Computed values

With rVV10, we obtain for SSb4Se (P-1, no. 2) (remark: without LO-TO splitting) an ω_max(Γ) of 281 1/cm. Calculations on PtSiTi (F-43m, no. 216) with PBEsol (remark: without LO-TO splitting) yield an ω_max(Γ) of 294 1/cm. With HSE06, we obtain for RhNi2Ag3 (P4/mmm) (remark: doubtful) an average volume per atom of 15 Å3/atom. With r²SCAN, we obtain for Cs2CdCl2Br2 (I4/mmm) a minimum optical phonon frequency ω_min at the Γ point (imaginary modes negative) of 40.06 1/cm, an average high-frequency dielectric constant of 2.904, a mean long-wavelength refractive index of 1.704 and a Δn (ne − no) of 0.002. With r²SCAN-L, we obtain for PtPdAl2 (Fm-3m) a formation energy of -0.9 eV/atom. With PBEsol, we obtain for BaBiNiO6 (P312, no. 149) (remark: without LO-TO splitting) an ω_max(Γ) of 588 1/cm. Calculations on As4Cd2SiSn (I-4, no. 82) with PET-OMAD-S (machine-learned potential) yield a bulk modulus of 58 GPa. Calculations on N6Zn (P21/c, no. 14) ((100) biaxial strain, ε = +0.5%) with HSE06+D3(BJ) yield a computed lowest direct band-gap energy E_dir of 5.343 eV. Calculations on Au2CoNiSn8 (I4/mmm, no. 139) with PBEsol yield a DOS near EF (about ±0.4 eV) of 0.493 states/eV per atom, a Γ-point frequency of the computational cell's topmost phonon branch of 167.1 1/cm and an enthalpy of mixing ΔH_mix from the P4/mmm end members CoAuSn4 and NiAuSn4 of -1.948 meV atom⁻¹. Calculations on C3TaVW (R3, no. 146) with HSE06 yield an average volume per atom of 10 Å3/atom. With r²SCAN, we obtain for AsCsK2O4 (I-42m, no. 121) (under 2.5 GPa pressure) an average volume per atom of 19 Å3/atom. With HISS+SOC, we obtain for CuRu4Ta3 (Pmmm, no. 47) (+3% axial strain in the [001] direction) an average volume per atom of 15 Å3/atom.